When ordered W0.25Mo0.75 [Cmmm] (ε_[010] = -3%, uniaxial) is calculated with r²SCAN, the atomic volume is 15.6 Å³ per atom.